Task: estimate the EAM (force field) result for Pt5Ni3 (I-4m2) (remark: without LO-TO splitting).
Answer: highest zone-center phonon frequency 219 cm⁻¹

Q: What does DFT-PBEsol give for Hf3 In1 N1 (Pm-3m, No. 221)?
A: The formation energy is -0.86 eV per atom.

Task: estimate the DFT-PBEsol result for Ag1 Mg5 (I4/mcm, No. 140) (on the lattice of AgIn5).
Answer: density of states within about 0.4 eV of the Fermi level 0.412 states/eV per atom

Task: estimate the DFT-r2SCAN result for Al4 In1 N7 Sc2 (R3m, No. 160) (+2% biaxial strain in the (0001) plane, other dimensions held).
Answer: mean distance to the nearest neighbour 1.960 Å, shortest distance from Sc to its first shell of neighbours 2.069 Å and longest distance from Sc to its first shell of neighbours 2.151 Å

Q: What does DFT-HSE06 give for SrCaS2O8 (R-3) (-0.8% uniaxial strain along [0001])?
A: The volume is 13.1 Å³ per atom.

Task: estimate the MS1 result for Cd1 K2 Si1 Te4 (I-42m, No. 121) (+2% biaxial strain in the (110) plane).
Answer: calculated band gap 1.63 eV

Task: estimate the DFT-HSE06 result for Mg4 Rb1 Sb3 (P4/mmm, No. 123).
Answer: lattice constant a 4.713 Å, lattice constant c 11.31 Å, density 3.621 g/cm³, mean distance to the nearest neighbour 2.991 Å, shortest distance from Sb to its first shell of neighbours 2.818 Å and longest distance from Sb to its first shell of neighbours 2.982 Å

Task: estimate the DFT-r2SCAN result for Fe4 Ni1 Pt5 (P4/mmm, No. 123) (at 3 GPa).
Answer: change in volume -1.283 %

Task: estimate the r2SCAN+D3(BJ) result for Kr (Im-3m, No. 229) (remark: doubtful: two programs disagree under rVV10).
Answer: hole mass (harmonic mean over directions) 2.154 m_e

Q: What does CAM-B3LYP+SOC give for Hg3 S4 Sn1 (P-43m, No. 215)?
A: The calculated smallest direct gap is 4.107 eV.

Task: estimate the vdW-DF3-opt2 result for Ag2 Al4 Ni1 (R-3m, No. 166).
Answer: volume 16.0 Å³ per atom

Task: estimate the DFT-HSE06 result for orthorhombic BaCu2Se2 (+3% biaxial strain in the (001) plane).
Answer: onset of strong absorption (10 per μm) 2.812 eV, reflectance at 589 nm 25.45 %, refractive index at 589 nm 3.019, extinction coefficient at 589 nm 0.213, refractive index at 193 nm 2.046 and extinction coefficient at 193 nm 1.414